Formula; Case; Functional; Remark; Result
isolated neutral Si–W atom pair; lowest-energy state found, with respect to the isolated atoms; scalar-relativistic PBE0; not checked against measurements; "interatomic potential energy U(r) at r = 0.6 Å 802.5 eV; interatomic potential energy U(r) at r = 0.7 Å 472.1 eV; interatomic potential energy U(r) at r = 0.8 Å 293.1 eV"
an isolated pair of neutral S and Re atoms; lowest electronic state found, relative to the separate atoms; scalar-relativistic CCSD(T); not checked against measurements; "interatomic potential energy U(r) at r = 0.4 Å 3270.4 eV; interatomic potential energy U(r) at r = 0.45 Å 2308.4 eV; interatomic potential energy U(r) at r = 0.5 Å 1657.0 eV; interatomic potential energy U(r) at r = 0.6 Å 910.0 eV; interatomic potential energy U(r) at r = 0.7 Å 537.8 eV; interatomic potential energy U(r) at r = 0.8 Å 329.1 eV"
isolated neutral Se–La atom pair; lowest-energy state found, with respect to the isolated atoms; scalar-relativistic r2SCAN; "not checked against measurements; r2SCAN's free La atom has a configuration that isn't the lowest in CCSD(T)"; "interatomic potential energy U(r) at r = 1.1 Å 151.9 eV; interatomic potential energy U(r) at r = 1.2 Å 102.8 eV; interatomic potential energy U(r) at r = 1.3 Å 69.20 eV; interatomic potential energy U(r) at r = 1.4 Å 46.17 eV; interatomic potential energy U(r) at r = 1.5 Å 30.23 eV; interatomic potential energy U(r) at r = 1.6 Å 18.89 eV"
isolated neutral Au–Tl atom pair; lowest-energy state found, with respect to the isolated atoms; scalar-relativistic r2SCAN; "not checked against measurements; lacks spin-orbit coupling, which matters here"; "interatomic potential energy U(r) at r = 2 Å 1.775 eV; interatomic potential energy U(r) at r = 2.2 Å -1.556 eV; interatomic potential energy U(r) at r = 2.4 Å -2.798 eV"
isolated neutral Cd–Te atom pair; lowest-energy state found, with respect to the isolated atoms; scalar-relativistic r2SCAN; not checked against measurements; "interatomic potential energy U(r) at r = 0.8 Å 705.4 eV; interatomic potential energy U(r) at r = 0.9 Å 450.9 eV; interatomic potential energy U(r) at r = 1 Å 286.7 eV; interatomic potential energy U(r) at r = 1.1 Å 181.8 eV; interatomic potential energy U(r) at r = 1.2 Å 115.9 eV; interatomic potential energy U(r) at r = 1.3 Å 74.46 eV"
isolated neutral Al–Hg atom pair; lowest-energy state found, with respect to the isolated atoms; scalar-relativistic ωB97M-V; not checked against measurements; "interatomic potential energy U(r) at r = 0.6 Å 853.8 eV; interatomic potential energy U(r) at r = 0.7 Å 510.5 eV; interatomic potential energy U(r) at r = 0.8 Å 320.4 eV; interatomic potential energy U(r) at r = 0.9 Å 205.2 eV; interatomic potential energy U(r) at r = 1 Å 130.6 eV; interatomic potential energy U(r) at r = 1.1 Å 83.88 eV"
an isolated pair of neutral Be and Ti atoms; lowest electronic state found, relative to the separate atoms; scalar-relativistic PBE0; not checked against measurements; "interatomic potential energy U(r) at r = 0.7 Å 89.18 eV; interatomic potential energy U(r) at r = 0.8 Å 53.57 eV; interatomic potential energy U(r) at r = 0.9 Å 32.00 eV; interatomic potential energy U(r) at r = 1 Å 19.39 eV; interatomic potential energy U(r) at r = 1.1 Å 12.18 eV; interatomic potential energy U(r) at r = 1.2 Å 8.083 eV"
isolated neutral Ca–Os atom pair; lowest-energy state found, with respect to the isolated atoms; scalar-relativistic LDA; "not checked against measurements; lacks spin-orbit coupling, which matters here"; "interatomic potential energy U(r) at r = 1.6 Å 2.974 eV; interatomic potential energy U(r) at r = 1.8 Å -1.157 eV; interatomic potential energy U(r) at r = 2 Å -2.495 eV; interatomic potential energy U(r) at r = 2.2 Å -3.184 eV"